DFT results

Compound & Space group & Theory & Result \\
\hline
Tl₂Pt(CN)₄ & P2₁/c & DFT (r2SCAN) & Tl-site V_zz -2.21 ×10²¹ V/m²; Tl-site field-gradient asymmetry parameter 0.84 \\
Ca3YMn3O3(BO3)4 & Pm & r²SCAN+U & saturation magnetisation μ_0M_s 0.49 T \\
GdAuPb & F-43m & DFT (r2SCAN) & Im ε_inter at ħω = 0.5 eV 9.3; Im ε_inter at ħω = 0.75 eV 12; Im ε_inter at ħω = 1 eV 13; Im ε_inter at ħω = 1.25 eV 28; Im ε_inter at ħω = 1.5 eV 29; Im ε_inter at ħω = 2 eV 26 \\
CaLaNiAu & Amm2 & DFT (r2SCAN) & ρ × λ (worst axis) 22.6 ×10⁻¹⁶ Ω m² \\
La₆NiSn₂ & Fm3̄m & DFT (r2SCAN) & reflectivity at 450 nm 50 %; reflectivity at 550 nm 46 %; reflectivity at 633 nm 55 %; reflectivity at 650 nm 55 % \\
Mg₂TaIr₃ & Cmmm & DFT (r2SCAN) & D(E_F) with spin-orbit interaction 0.17 per eV per atom; binding energy per atom relative to free atoms (SOC included) 5.65 eV atom⁻¹ \\
CeHgBr6 & P-31m & r²SCAN+rVV10 shifted to the HSE06 gap & computed E_onset − E_g 0.06 eV; energy at which direct absorption first reaches 10 per micrometre 2.55 eV; direct contribution to the absorption coefficient at 589 nm 0.00 per μm; η_max of an ideal 0.5 μm thick solar cell (direct transitions only) 13.9 % \\
AgRhIO₆ & P3̄1c & DFT (r2SCAN) & ρ × λ (worst axis) 102 ×10⁻¹⁶ Ω m²; charge-current spin polarization P_j -96 % \\
YInBr₄ & C2/m & r²SCAN+rVV10 & electron effective mass 0.96 m₀ \\
C₂₆H₃₂N₁₀NiS₂ & P1̄ & hybrid DFT (HSE06) & computed smallest direct band-gap energy E_g,dir 4.97 eV \\
BaPt₂Ge₂ & Cmcm & DFT (r2SCAN) & modulus of the germanium nuclear quadrupole coupling e²Qq/h 44.0 MHz; highest Ge NQR frequency 7.33 MHz \\
Ba₂ZnAl₅ & Cmcm & DFT (r2SCAN) & ⟨q_Bader⟩(Ba) 1.09 e; ⟨q_Bader⟩(Zn) -0.81 e; ⟨q_Bader⟩(Al) -0.27 e \\